{"compound": "ordered Sc₀.₄In₀.₆N(11-20) surface", "space_group": "No. 160", "system": "3.5 Å thick layer", "method": "HSE06", "calculated smallest direct gap [eV]": 2.252}
{"compound": "CdGaZn", "space_group": "No. 129", "method": "HSE06", "density of states within about 0.4 eV of the Fermi level [states/eV per atom]": 0.290}
{"compound": "Y2Ir3PtSi4", "space_group": "P-4m2", "system": "neutral Y vacancy, 30-atom cell, from the pure elements", "method": "r2SCAN", "formation energy [eV]": 4.59}
{"compound": "Bi2TaNbO8", "space_group": "P2", "method": "WC", "volume [Å³ per atom]": 13.2}
{"compound": "O₅Ti₄", "space_group": "No. 87", "system": "C_O (5-fold site), 1 in every 20 substituted", "method": "r2SCAN", "lattice constant a [Å]": 6.609, "lattice constant c [Å]": 4.142, "mean distance from the doped site to its 5 nearest neighbours [Å]": 2.035, "change in volume per atom [%]": 0.369}
{"compound": "Al₆Cu₃Fe₆Mn", "space_group": "No. 5", "method": "MACE-MPA-0 (machine-learned potential)", "energy of mixing from Mn2Fe3Al3 and Cu2Fe3Al3 in the Immm structure [meV/atom]": 12.97}
{"compound": "BaMg₂P₂", "space_group": "No. 139", "method": "HSE06", "calculated widest gap near the Fermi level [eV]": 1.310, "calculated gap between filled and empty levels [eV]": 1.310}
{"compound": "Ag₂Al₇Mg₃", "space_group": "No. 166", "system": "neutral v_Mg (20-fold site), supercell size: 48 atoms, reference: pure elements", "method": "PBEsol", "remark": "doubtful", "formation energy [eV]": 1.15}
{"compound": "B₃W₄", "system": "(010) thin film, t ≈ 8 Å, outermost W atoms replaced with Cr", "method": "r2SCAN", "magnetic moment [μB per atom]": 0.67}
{"compound": "LaNiCu2", "space_group": "P-1", "system": "(001) surface, 12.0 Å film", "method": "SG4", "remark": "doubtful: it includes the strain energy of another functional's geometry", "surface energy [J/m²]": 1.38}
{"compound": "AgLiO₄Sr₂", "space_group": "No. 123", "system": "neutral v_Li, calculated in a cell of 32 atoms", "method": "PBEsol", "remark": "doubtful", "net spin moment of the cell [μB]": 0.324, "largest spin moment on one atom [μB]": 0.043}
{"compound": "I", "space_group": "C2", "system": "neutral I vacancy (site 1 of 4), 24-atom cell", "method": "r2SCAN", "net spin moment of the cell [μB]": 1, "largest spin moment on one atom [μB]": 0.154}
{"compound": "BaBi₂O₄", "space_group": "No. 166", "system": "ultrathin sheet, 1 ML", "method": "HISS", "electron affinity [eV]": 1.20}
{"compound": "Pb3CdS2Se2", "space_group": "R-3m", "system": "(10-10) surface, 6.0 Å film", "method": "r2SCAN", "surface energy [J/m²]": 0.41}
{"compound": "Mn₂Ni₄Zn₃(001) surface", "space_group": "No. 12", "system": "22.1 Å thick layer", "method": "HISS", "magnetic moment [μB per atom]": 1.09}
{"compound": "RhSiTa(001) surface", "space_group": "No. 62", "system": "10.9 Å thick layer", "method": "r2SCAN", "mean distance to the nearest neighbour [Å]": 2.473, "distance between the film's outermost nuclei [Å]": 9.353, "shortest distance between two atoms [Å]": 2.361}